An O atom (bonded to 1 In, 1 Ga and 1 Zn; 3.56 Å from the defect) at interstitial H (charge +1; as a hydroxyl; nearest metals Zn at 2.5 Å, Zn at 2.5 Å, In at 2.6 Å, In at 2.8 Å and In at 3.1 Å) in amorphous InGaZnO4 was studied in LAK on r2SCAN geometries (remark: such values missed their lab check; a learned potential made the glass; includes a lasting rearrangement of the glass), where its NQCC C_Q for ¹⁷O equals 4.69 MHz.